DFT results

Within HSE06, Lu on W's site in free-standing monolayer 2H-WS2 (remark: such sites, shapes and spins missed their lab check) is found to have a q<sub>Bader</sub>(Lu), charge state -1 of 1.75 e, a total spin moment, charge state -2 of 1 μB, a nearest-neighbour Lu–S distance in charge state -2 of 2.56 Å and a q<sub>Bader</sub>(Lu), charge state -2 of 1.73 e.